{"compound": "bixbyite In2O3", "system": "point defect Mg_In, In site type: 6 × O at mean 2.19 Å, spin polarization 2 μB at q = +1 and 1 μB at q = 0", "method": "DD-r2SCAN", "remark": "the same atoms are lower as another defect; from an extrapolated curve; such barriers missed their lab check, and real ones can be far lower", "Eb (Marcus), electron capture, q = +1 [eV]": 0.45}
{"compound": "monoclinic HfO2", "space_group": "P21/c", "system": "Ti_Hf–N_i complex, overall spin moment 0 μB when the defect charge is -1, 1 μB when it is -2, metastable arrangement when it is -2", "method": "HSE06", "remark": "one charge is never the lowest (negative U); one vibration describes it poorly; the host also self-traps holes; such barriers missed their lab check, and real ones can be far lower", "Marcus hole-capture barrier, q = -2 [eV]": 2.33}
{"compound": "4H-SiC", "system": "Ge_Si–Vac_Si complex, both on k sites of Si, spin moment 2 μB in charge state -2 and 1 μB in charge state -3", "method": "HISS", "remark": "the spin is unsure; the pair isn't bound at some charges; such barriers missed their lab check, and real ones can be far lower", "Eb (Marcus), electron capture, q = -2 [eV]": 0.02}
{"compound": "β-Ga2O3", "space_group": "C2/m", "system": "vacancy of Ga next to interstitial H, on the Ga site with 4 O neighbours at a mean 1.84 Å, net spin 1 μB at charge -1 and 0 μB at charge -2, in a metastable form at charge -2", "method": "HSE06", "remark": "the host also self-traps holes; such barriers missed their lab check, and real ones can be far lower", "Marcus hole-capture barrier, q = -2 [eV]": 0.18}
{"compound": "cubic diamond (C)", "system": "B_C–Vac_C complex, overall spin moment 2 μB when the defect charge is -1, 1 μB when it is -2", "method": "DD-r2SCAN", "remark": "the pair isn't bound at some charges; such barriers missed their lab check, and real ones can be far lower", "Eb (Marcus), electron capture, q = -1 [eV]": 1.07}
{"compound": "AlN", "system": "Hf_Al–Vac_N complex, overall spin moment 0 μB when the defect charge is +2, 1 μB when it is +1", "method": "HISS", "remark": "the pair isn't bound at some charges; such barriers missed their lab check, and real ones can be far lower", "Eb (Marcus), electron capture, q = +2 [eV]": 2.02, "classical barrier to hole trapping by the defect in charge state +1, from configuration-coordinate curves [eV]": 2.35, "Marcus hole-capture barrier, q = +1 [eV]": 2.06}
{"compound": "β-Si3N4", "space_group": "P63/m", "system": "B_Si–C_N complex, N site type: 3 × Si at mean 1.73 Å, spin polarization 1 μB at q = +1 and 0 μB at q = 0", "method": "HISS", "remark": "other motions may carry the capture; the carrier changes its orbital on the way; such barriers missed their lab check, and real ones can be far lower", "Eb (Marcus), electron capture, q = +1 [eV]": 1.14}
{"compound": "GaN", "system": "Li_Ga–O_N complex, overall spin moment 1 μB when the defect charge is 0, 0 μB when it is -1", "method": "r2SCAN", "remark": "from an extrapolated curve; such barriers missed their lab check, and real ones can be far lower", "Eb (Marcus), electron capture, q = 0 [eV]": 1.72, "classical barrier to hole trapping by the defect in charge state -1, from configuration-coordinate curves [eV]": 0.00, "Marcus hole-capture barrier, q = -1 [eV]": 0.01}
{"compound": "baddeleyite (ZrO2)", "system": "point defect Sb_Zr, overall spin moment 0 μB when the defect charge is +1, 1 μB when it is 0", "method": "HISS", "remark": "one charge is never the lowest (negative U); the carrier changes its orbital on the way; such barriers missed their lab check, and real ones can be far lower", "Eb (Marcus), electron capture, q = +1 [eV]": 0.00}